Calculated properties

[r2SCAN + spin-orbit coupling] CsKZn2Cl6 (C2/c): valence-band spin splitting Δ_v = 0.00 meV, valence-band spin-splitting constant = 0.00 eV Å, SOC-induced conduction-band spin splitting = 0.00 meV, k-linear conduction-band spin-splitting coefficient = 0.00 eV Å
[r2SCAN + spin-orbit coupling] C14H14ClN3O (P-1): valence-band spin splitting Δ_v = 0.00 meV, valence-band spin-splitting constant = 0.00 eV Å, SOC-induced conduction-band spin splitting = 0.00 meV, k-linear conduction-band spin-splitting coefficient = 0.00 eV Å
[r2SCAN + spin-orbit coupling] Ag2HgF4 (Imma): valence-band spin splitting Δ_v = 0.00 meV, valence-band spin-splitting constant = 0.00 eV Å, SOC-induced conduction-band spin splitting = 0.00 meV, k-linear conduction-band spin-splitting coefficient = 0.00 eV Å
[r2SCAN + spin-orbit coupling] SrBiCuS3 (Pnma): valence-band spin splitting Δ_v = 0.00 meV, valence-band spin-splitting constant = 0.00 eV Å, SOC-induced conduction-band spin splitting = 0.00 meV, k-linear conduction-band spin-splitting coefficient = 0.00 eV Å
[r2SCAN + spin-orbit coupling] RbKLiAs (R3m): valence-band spin splitting Δ_v = 0.00 meV, SOC-induced conduction-band spin splitting = 0.00 meV, k-linear conduction-band spin-splitting coefficient = 0.09 eV Å
[r2SCAN + spin-orbit coupling] K2UAs2O9 (Pmmn): valence-band spin splitting Δ_v = 0.00 meV, valence-band spin-splitting constant = 0.00 eV Å, SOC-induced conduction-band spin splitting = 0.00 meV, k-linear conduction-band spin-splitting coefficient = 0.00 eV Å
[r2SCAN + spin-orbit coupling] BaCuSiTe3 (Pc): valence-band spin splitting Δ_v = 9 meV, valence-band spin-splitting constant = 0.26 eV Å, SOC-induced conduction-band spin splitting = 25 meV, k-linear conduction-band spin-splitting coefficient = 0.17 eV Å
[r2SCAN + spin-orbit coupling] ZnTe6O13 (R-3): valence-band spin splitting Δ_v = 0.00 meV, valence-band spin-splitting constant = 0.00 eV Å, SOC-induced conduction-band spin splitting = 0.00 meV, k-linear conduction-band spin-splitting coefficient = 0.00 eV Å
[r2SCAN + spin-orbit coupling] Sr3SeO6 (Cc): valence-band spin splitting Δ_v = 0.00 meV, SOC-induced conduction-band spin splitting = 0.00 meV
[r2SCAN + spin-orbit coupling] PbHg2TeO6 (R-3): valence-band spin splitting Δ_v = 0.00 meV, valence-band spin-splitting constant = 0.00 eV Å, SOC-induced conduction-band spin splitting = 0.00 meV, k-linear conduction-band spin-splitting coefficient = 0.00 eV Å
[r2SCAN + spin-orbit coupling] MgZrMo3O12 (zirconium magnesium molybdate) (Pna21): valence-band spin splitting Δ_v = 0.00 meV, SOC-induced conduction-band spin splitting = 0.00 meV
[r2SCAN + spin-orbit coupling] Ag3SeF (P21/c): valence-band spin splitting Δ_v = 0.00 meV, valence-band spin-splitting constant = 0.00 eV Å, SOC-induced conduction-band spin splitting = 0.00 meV, k-linear conduction-band spin-splitting coefficient = 0.00 eV Å
[r2SCAN + spin-orbit coupling] C12H13N3O2S (P-1): valence-band spin splitting Δ_v = 0.00 meV, valence-band spin-splitting constant = 0.00 eV Å, SOC-induced conduction-band spin splitting = 0.00 meV, k-linear conduction-band spin-splitting coefficient = 0.00 eV Å
[r2SCAN + spin-orbit coupling] Pb(N3)Cl (P21/m): valence-band spin splitting Δ_v = 0.00 meV, valence-band spin-splitting constant = 0.00 eV Å, SOC-induced conduction-band spin splitting = 0.00 meV, k-linear conduction-band spin-splitting coefficient = 0.00 eV Å
[r2SCAN + spin-orbit coupling] AgBiF4 (I41md): valence-band spin splitting Δ_v = 20 meV, SOC-induced conduction-band spin splitting = 830 meV
[r2SCAN + spin-orbit coupling] Tl2RaBr8 (C2/m): valence-band spin splitting Δ_v = 0.00 meV, valence-band spin-splitting constant = 0.00 eV Å, SOC-induced conduction-band spin splitting = 0.00 meV, k-linear conduction-band spin-splitting coefficient = 0.00 eV Å
[r2SCAN + spin-orbit coupling] Na2GeOSe2 (Cmc21): valence-band spin splitting Δ_v = 5 meV, valence-band spin-splitting constant = 0.10 eV Å, SOC-induced conduction-band spin splitting = 0.00 meV, k-linear conduction-band spin-splitting coefficient = 0.10 eV Å
[r2SCAN + spin-orbit coupling] BaSrS2 (R3m): valence-band spin splitting Δ_v = 0.00 meV, SOC-induced conduction-band spin splitting = 0.00 meV
[r2SCAN + spin-orbit coupling] Ba2BeN2 (I4/mmm): valence-band spin splitting Δ_v = 0.00 meV, valence-band spin-splitting constant = 0.00 eV Å, SOC-induced conduction-band spin splitting = 0.00 meV, k-linear conduction-band spin-splitting coefficient = 0.00 eV Å
[r2SCAN + spin-orbit coupling] NaZnGaBr4 (P21/m): valence-band spin splitting Δ_v = 0.00 meV, valence-band spin-splitting constant = 0.00 eV Å, SOC-induced conduction-band spin splitting = 0.00 meV, k-linear conduction-band spin-splitting coefficient = 0.00 eV Å
[r2SCAN + spin-orbit coupling] KCdB3O6 (C2/c): valence-band spin splitting Δ_v = 0.00 meV, valence-band spin-splitting constant = 0.00 eV Å, SOC-induced conduction-band spin splitting = 0.00 meV, k-linear conduction-band spin-splitting coefficient = 0.00 eV Å
[r2SCAN + spin-orbit coupling] Zr2MoO4(PO4)2 (Pbcn): valence-band spin splitting Δ_v = 0.00 meV, valence-band spin-splitting constant = 0.00 eV Å, SOC-induced conduction-band spin splitting = 0.00 meV, k-linear conduction-band spin-splitting coefficient = 0.00 eV Å
[r2SCAN + spin-orbit coupling] C22H36N2O8S2 (P-1): valence-band spin splitting Δ_v = 0.00 meV, valence-band spin-splitting constant = 0.00 eV Å, SOC-induced conduction-band spin splitting = 0.00 meV, k-linear conduction-band spin-splitting coefficient = 0.00 eV Å
[r2SCAN + spin-orbit coupling] C8H8O4F2 (P-1): valence-band spin splitting Δ_v = 0.00 meV, valence-band spin-splitting constant = 0.00 eV Å, SOC-induced conduction-band spin splitting = 0.00 meV, k-linear conduction-band spin-splitting coefficient = 0.00 eV Å
[r2SCAN + spin-orbit coupling] Sb6O13 (P21/m): valence-band spin splitting Δ_v = 0.00 meV, valence-band spin-splitting constant = 0.00 eV Å, SOC-induced conduction-band spin splitting = 0.00 meV, k-linear conduction-band spin-splitting coefficient = 0.00 eV Å
[r2SCAN + spin-orbit coupling] B20 RuGe (P213): valence-band spin splitting Δ_v = 68 meV, SOC-induced conduction-band spin splitting = 72 meV
[r2SCAN + spin-orbit coupling] KAgTeCl6 (P312): valence-band spin splitting Δ_v = 26 meV, valence-band spin-splitting constant = 0.17 eV Å, SOC-induced conduction-band spin splitting = 210 meV
[r2SCAN + spin-orbit coupling] KOH·4H2O (P21/c): valence-band spin splitting Δ_v = 0.00 meV, valence-band spin-splitting constant = 0.00 eV Å, SOC-induced conduction-band spin splitting = 0.00 meV, k-linear conduction-band spin-splitting coefficient = 0.00 eV Å
[r2SCAN + spin-orbit coupling] K4TlI5 (I4/m): valence-band spin splitting Δ_v = 0.00 meV, valence-band spin-splitting constant = 0.00 eV Å, SOC-induced conduction-band spin splitting = 0.00 meV, k-linear conduction-band spin-splitting coefficient = 0.00 eV Å
[r2SCAN + spin-orbit coupling] Pb3O2(CO3) (Pnma): valence-band spin splitting Δ_v = 0.00 meV, valence-band spin-splitting constant = 0.00 eV Å, SOC-induced conduction-band spin splitting = 0.00 meV, k-linear conduction-band spin-splitting coefficient = 0.00 eV Å
[r2SCAN + spin-orbit coupling] C11H13NO3 (P-1): valence-band spin splitting Δ_v = 0.00 meV, valence-band spin-splitting constant = 0.00 eV Å, SOC-induced conduction-band spin splitting = 0.00 meV, k-linear conduction-band spin-splitting coefficient = 0.00 eV Å
[r2SCAN + spin-orbit coupling] Ra2SrV2O8 (R3m): valence-band spin splitting Δ_v = 9 meV, SOC-induced conduction-band spin splitting = 0.00 meV